DFT results

α-cristobalite SiO2(101) with single silanols (one OH per surface Si) at 4.9 per nm², reaction O-Sn(NMe2)3* + NH3 → O-Sn(NH2)(NMe2)2* + HNMe2 (co-reactant's ligand exchange; following O-H* + Sn(NMe2)4 → O-Sn(NMe2)3* + HNMe2; the grafted Sn is bonded to one O of the surface), lateral cell area of 1.63 nm² | RPBE//r2SCAN+rVV10 (remark: r2SCAN+rVV10 missed its lab check on barriers) | activation energy from the adsorbed state 0.80 eV | transition state energy with respect to the isolated reactants 0.46 eV | barrier for the back reaction of the adsorbed products 0.50 eV | E_a,overall incl. desorption (largest energy increase from any state to a later one) 0.80 eV
Si(111) surface with each topmost Si atom bonded to one H atom, etch step (*Si)GeBr3 + HCl(g) → *SiH + GeBr3Cl(g) (HCl breaking the last Ge-Si back bond), 1.15 nm² slab model | rev-vdW-DF2//r2SCAN+rVV10 (remark: r2SCAN+rVV10 missed its lab check on barriers) | activation energy from the adsorbed state 2.32 eV | barrier height relative to the separated reactants 2.07 eV | transition-state energy relative to the adsorbed products 2.02 eV | effective activation energy E_a,eff (largest rise from any state to any subsequent state, desorption included) 2.32 eV
β-Si3N4(0001) with 6.0 NH2 and 6.0 NH per nm², etch step (*N)2(*NH)SiCl + HF(g) → (*N)2SiClF···*NH2 (HF adding across the Si-N back bond (to *NH)), 1.50 nm² cell | RPBE//r2SCAN+rVV10 (remark: r2SCAN+rVV10 missed its lab check on barriers) | activation energy from the adsorbed state 1.82 eV | barrier height relative to the separated reactants 1.40 eV | energy barrier for the reverse reaction 0.61 eV
GaN (0001) face bearing H2O on one in four first-layer Ga atoms and OH on all the others, etch step *Ga + *OH + HF(g) + H2O(g) → *Ga-F + H2O(g) + H2O(g) (HF turning OH into H2O, with H2O as the proton's relay), A = 1.05 nm² per surface cell | rev-vdW-DF2//r2SCAN+rVV10 (remark: not checked against measurements; a barrierless path may exist; a lower path may exist; other bonds change too; the polar slab has an unscreened field; the surface is metastable, as it has a lower form) | activation energy from the adsorbed state 0.45 eV | E_a,overall (largest rise from any state to a later one, incl. desorption) 1.10 eV
H-covered Si(001)-2×1, reaction SiHCl(g) + H* → SiH2Cl* (insertion in a surface bond) at a surface Ge atom next to Si, lateral cell area of 2.36 nm² | RPBE//r2SCAN+rVV10 (remark: not checked against measurements; a lower path may exist) | activation energy from the adsorbed state 0.15 eV | transition state energy with respect to the isolated reactants -0.03 eV | activation energy for the back reaction 1.88 eV
amorphous Ta2O5 with 4.7 OH per nm², reaction C3H9OSi* + H* → C3H10OSi at a full inhibitor layer of (dimethylamino)trimethylsilane (bound by SiMe3(NMe2) + H* → SiC3H9* + C2H7N; 3.9 per nm²), 1.27 nm² cell | ωB97M-V//r2SCAN+rVV10 (remark: r2SCAN+rVV10 missed its lab check on layers' densities and losses; one patch of a glass that a learned potential made; the slab has a lower form) | barrier height 1.35 eV | ΔE_rxn to the adsorbed products 0.67 eV | ΔE_r (gaseous product desorbed) 1.83 eV | reaction energy for desorption of the gaseous product 1.16 eV
amorphous Al2O3 with 7.2 OH per nm², reaction O-[C4H12NSi]* + MoOCl4 → O-MoCl4(O[C4H12NSi])* at a full inhibitor layer of bis(dimethylamino)dimethylsilane (bound by SiMe2(NMe2)2 + H* → SiC4H12N* + C2H7N; 1.8 per nm²), 1.11 nm² cell | HSE06-D3(BJ)//r2SCAN+rVV10 (remark: not checked against measurements; from a constrained structure, not a true saddle; its electronic state is in doubt; one patch of a glass that a learned potential made; the slab has a lower form) | activation barrier from the adsorbed state 1.65 eV